DFT results

With r2SCAN, we obtain for Hf substituting for Y in Mg3Y3Rh2Zn (P31m) (1 in 9) a lattice constant a of 7.389 Å, a lattice constant c of 3.982 Å, a mean distance from the doped site to its 11 nearest neighbours of 3.060 Å and a change in volume per atom of -1.446 %.

Calculations on Mg₂Pt₃Al (Cmmm) with r2SCAN yield a lattice constant a of 4.129 Å, a lattice constant b of 12.39 Å, a lattice constant c of 7.068 Å, a density of 12.14 g/cm³, a mean distance to the nearest neighbour of 2.667 Å and a shortest distance between two atoms of 2.623 Å.

With r2SCAN, we obtain for an In-for-Cd substitution (site 2 of 3) in CdZnO₂ (P3m1) (x_In = 16.7%) a lattice constant a of 3.397 Å, a lattice constant c of 16.91 Å, a mean distance from the doped site to its 4 nearest neighbours of 2.136 Å and a change in volume per atom of 0.105 %.

Calculations on Cd substituting for Ag (site 1 of 2) in Ag2InAlTe4 (I-4) (1 in 10) with r2SCAN yield a lattice constant a of 6.457 Å, a lattice constant c of 12.57 Å, a mean distance from the doped site to its 4 nearest neighbours of 2.846 Å and a change in volume per atom of 1.202 %.

Calculations on YTiPt₆ (P4/mmm) with r2SCAN yield a lattice constant a of 4.017 Å and a lattice constant c of 8.004 Å.

Calculations on LaPd₄Zn₈ (Cm) with r2SCAN yield a lattice constant a of 10.35 Å, a lattice constant b of 8.780 Å and a lattice constant c of 10.32 Å.

Experiment gives CeOCl (P4/nmm) a = 4.08, c = 6.831 Å (PbFCl type) and a density of 5.5 g/cm³ (tetragonal). Calculations on PbFCl-type CeOCl with PBEsol yield a lattice constant a of 3.980 Å, a lattice constant c of 6.817 Å, a density of 5.891 g/cm³, a mean distance to the nearest neighbour of 2.583 Å and a shortest distance between two atoms of 2.330 Å.

Calculations on HfMnPd₆ (P6₃/mmc) with PBEsol yield a lattice constant a of 5.543 Å and a lattice constant c of 8.988 Å.

With r²SCAN+rVV10, we obtain for Pt₂Se₃Te (P2/m) a lattice constant a of 6.600 Å, a lattice constant b of 3.815 Å and a lattice constant c of 10.49 Å.

Calculations on Ga substituting for Ge (4-fold site) in GeS (Amm2) (1 in 12) with r²SCAN+rVV10 yield a lattice constant a of 3.550 Å, a lattice constant b of 8.873 Å, a lattice constant c of 8.063 Å, a mean distance from the doped site to its 4 nearest neighbours of 2.600 Å and a change in volume per atom of -0.871 %.

With PBEsol, we obtain for an Er-for-Ti substitution in TiGeO₄ (P2/c) (substituted fraction x = 1/4) a lattice constant a of 4.539 Å, a lattice constant b of 5.437 Å, a lattice constant c of 4.912 Å, a mean distance from the doped site to its 6 nearest neighbours of 2.134 Å and a change in volume per atom of 4.019 %.

Calculations on a Sn-for-Mg substitution in wurtzite MgTe (substituted fraction x = 1/24) with HSE06 yield a lattice constant a of 4.608 Å, a lattice constant c of 7.437 Å, a mean distance from the doped site to its 4 nearest neighbours of 3.068 Å and a change in volume per atom of 1.250 %.

With PBEsol, we obtain for IrCo7 (R-3m) a lattice constant a of 2.528 Å, a lattice constant c of 48.16 Å, a density of 11.30 g/cm³, a mean distance to the nearest neighbour of 2.450 Å and a shortest distance between two atoms of 2.433 Å.

With r2SCAN, we obtain for an In-for-Sr substitution in Sr₄GeS₅ (I4) (substituted fraction x = 1/16) (remark: doubtful: the cells may differ in a second way, such as a distortion that only some of them made, so their differences needn't come from the stated change) a lattice constant a of 9.454 Å, a lattice constant c of 5.993 Å, a mean distance from the doped site to its 6 nearest neighbours of 3.010 Å and a change in volume per atom of 0.541 %.

Calculations on Sb substituting for Ge in Co6SiGe2 (P-62m) (1 in 6) with r2SCAN yield a lattice constant a of 6.620 Å, a lattice constant c of 2.759 Å, a mean distance from the doped site to its 11 nearest neighbours of 2.606 Å and a change in volume per atom of 2.432 %.

Calculations on ScHf₂Zr₄Ti (P4/mmm) with PBEsol yield a lattice constant a of 4.407 Å and a lattice constant c of 8.807 Å.

With PBEsol, we obtain for a Na-for-Ce substitution in ceria (CeO₂) (substituted fraction x = 1/16) a lattice constant a of 5.403 Å, a mean distance from the doped site to its 8 nearest neighbours of 2.438 Å and a change in volume per atom of 0.255 %.

Calculations on a Mn-for-Cr substitution in CrN (I4/mmm) (substituted fraction x = 1/16) with r2SCAN yield a lattice constant a of 2.942 Å, a lattice constant c of 4.125 Å, a mean distance from the doped site to its 6 nearest neighbours of 2.064 Å and a change in volume per atom of 0.018 %.

With r2SCAN, we obtain for Cu substituting for Ni in inverse spinel NiFe2O4 (Imma) (1 in 4) (remark: doubtful) a lattice constant a of 5.898 Å, a lattice constant b of 5.927 Å, a lattice constant c of 8.446 Å, a mean distance from the doped site to its 6 nearest neighbours of 2.068 Å and a change in volume per atom of 0.080 %.

With r2SCAN, we obtain for Co2PtCu2 (C2/m) (remark: doubtful: the cell's symmetry or starting geometry may have kept it from a lower structure) a lattice constant a of 4.440 Å, a lattice constant b of 12.90 Å and a lattice constant c of 2.630 Å.

With r2SCAN, we obtain for a B-for-C substitution (next to 3 V and 3 Zr) in Zr₃VIn₂C₂ (P3m1) (substituted fraction x = 1/8) a lattice constant a of 3.301 Å, a lattice constant c of 14.64 Å, a mean distance from the doped site to its 6 nearest neighbours of 2.270 Å and a change in volume per atom of 0.876 %.

With r2SCAN, we obtain for a Cl-for-Se substitution in chalcopyrite CuBSe₂ (substituted fraction x = 1/16) a lattice constant a of 5.297 Å, a lattice constant c of 9.770 Å and a change in volume per atom of 1.364 %.

Calculations on Mg₂SnSiP₄ (I4̄) with HSE06 yield a lattice constant a of 5.796 Å, a lattice constant c of 10.87 Å, a density of 2.905 g/cm³, a mean distance to the nearest neighbour of 2.359 Å and a shortest distance between two atoms of 2.254 Å.

Calculations on Y substituting for Hf (12-fold site) in Hf4ZrRh (P4/mmm) (12.5% Y) with r2SCAN yield a lattice constant a of 3.251 Å, a lattice constant c of 12.04 Å, a mean distance from the doped site to its 12 nearest neighbours of 3.245 Å and a change in volume per atom of 2.928 %.